Computed values

| formula | system | functional | shortest nonbonded distance from adsorbate H to surface H [Å] | largest change in Se-H bond length on adsorption [Å] |
|---|---|---|---|---|
| H2Se adsorbed on Si(111)-(1×1)-H with monolayer H termination of the top Si atoms | intact molecule, surface coverage 0.87 nm^-2 | r2SCAN+rVV10 | 2.41 | 0.002 |